DFT results

rev-vdW-DF2 predicts that HfZr4N5 (C2/m) has an electronic DOS in a window of about ±0.4 eV centered on the Fermi energy of 0.334 states/eV per atom.